Simulation summary

1. solid Os(C5H5)2, molecular crystal, space group Pnma, 4 formula units per primitive cell, hypothetical packing copied from the Ru analogue: r²SCAN-D4//rev-vdW-DF2 (remark: the same calculation in rev-vdW-DF2 missed its lab check on differences between like compounds; melting and decomposition are ignored; this method overstates metal-organics' vapor pressures, on average over tenfold) log10 of the vapor pressure in Pa at 25 °C 0.2, log10 of the vapor pressure in Pa at 50 °C 1.3, log10 of the vapor pressure in Pa at 100 °C 3.1, log10 of the vapor pressure in Pa at 150 °C 4.4, temperature for a sublimation pressure of 1 Torr 345 K
2. solid Zr(C8H16NO)4 (C8H16NO has SMILES CC(C)N=C([O-])C(C)(C)C), molecular crystal, space group Cc, 2 formula units per primitive cell: rev-vdW-DF2 (remark: this method missed its lab check on differences between like compounds; melting and decomposition are ignored; this method overstates metal-organics' vapor pressures, on average over tenfold; this functional's sublimation energies depend on the pseudopotentials) log10 of the vapor pressure in Pa at 25 °C -9.4, log10 of the vapor pressure in Pa at 200 °C 0.8, log10 of the vapor pressure in Pa at 250 °C 2.5, log10 of the vapor pressure in Pa at 300 °C 3.8, temperature for a sublimation pressure of 1 Torr 512 K